formula, space group, functional, remark, formation energy E_f at the RPA level [eV/atom]
trigonal SrAs2O6, P-31m, the RPA on formation and cohesion (on r2SCAN's orbitals), from grey As, -2.06